W4SeS7 (R3m) by PBE+D3(BJ) (remark: without LO-TO splitting) => top zone-centre optical mode 427 cm-1
rhombohedral Zn2SnGeO6 (R3, No. 146) by HSE06@PBE => theoretical energy band gap 4.0 eV
orthorhombic In2TeO (Ima2, No. 46) by MACE-MPA-0 (machine-learned potential) (remark: doubtful: it relaxed to a cell whose proportions differ from the given one's by over 8%) => volume 30 Å³ per atom
cubic LaAlO3 (Pm-3m), -3% uniaxial strain along [110] by PBE+D4 => average electron effective mass 0.53 mₑ
c-BN by PBE => bulk modulus 374 GPa [experiment: bulk modulus = 369 GPa (cubic)]
FeCo4 (C2/m) by PBEsol => net spin moment 1.8 μB per atom [experiment: Fe0.2Co0.8 (alloy): saturation moment per atom = 1.95 μB]
rhombohedral Li2VNbO6 (R3, No. 146) by PET-OMAD-S (machine-learned potential) => lowest optical phonon frequency at Γ (imaginary shown as negative) 159.6 cm-1
orthorhombic MnS (Cmc2_1, No. 36), under uniaxial strain of +1.5% in the [100] direction, other dimensions fixed by PBEsol => theoretical energy band gap 1.1 eV